Q: What does HSE06 hybrid DFT give for a carbon–oxygen defect pair (C(Si)–Oᵢ) in β-Si₃N₄ (P6₃/m, #176) (charge -1, spin 1/2, about C1 symmetry, nucleus: N with 2 Si at 1.71 Å, with the most spin) (remark: this charge is never the stable one)?
A: The p-projected spin magnetization within the atom's PAW sphere is 0.508 electrons.

Task: estimate the HSE06 hybrid DFT result for a cobalt dopant on a hafnium site (Co(Hf)) in monoclinic HfO₂ (P2₁/c, #14) (charge -2, spin 3/2, about C1 symmetry, nucleus: O with 2 Hf at 1.98 to 2.05 Å and 1 Co at 2.09 Å, 2.09 Å from the atom with the most spin).
Answer: p-projected spin magnetization within the atom's PAW sphere 0.023 electrons